Calculated properties

At the G0W0 from r2SCAN level, ordered SiTe0.25Se0.75 (Pmn21, #31) shows a bandgap calculated with G0W0 of 0.26 eV. According to DFT (r2SCAN), Pd8Ge2Sb (C2/m, #12) has a K0 of 148 GPa. At the RPBE level, the (001) surface of RhPd2 (I4/mmm) shows a WF of 4.70 eV. According to hybrid DFT (HSE06), Ag2MgSiSe4 (Pc, #7) has a calculated Eg^dir of 2.40 eV. According to the study of adsorption in BEEF-vdW (on RPBE's structures), the NbAu2(10-10) surface (P6/mmm, #191) (slab: large) has a σ(E_ads) of CO from the BEEF-vdW ensemble of 0.20 eV. At the DFT (r2SCAN) level, YNb2O6 (C2/m) shows a K0 of 135 GPa. According to hybrid DFT (HSE06), MgAlBO4 (Pnma) has a total magnetic moment per atom of 0.00 μ_B/atom. At the r2SCAN+U level, Ag2NiMnO4 (P2/m) shows a cell volume per atom of 11.8 Å³/atom.